[hybrid DFT (HSE06)] CaVIrGe₂ in I4̄m2, No. 119: density of states within about 0.2 eV of the Fermi level = 0.316 states/eV per atom, spin polarisation near the Fermi level = 6.82 %, largest spin moment on one atom = 1.797 μB
[MS1] Sc₂Bi₂TeSe in P4mm, No. 99, +2% biaxial strain in (100), no Poisson relaxation: density of states within about 0.2 eV of the Fermi level = 0.143 states/eV per atom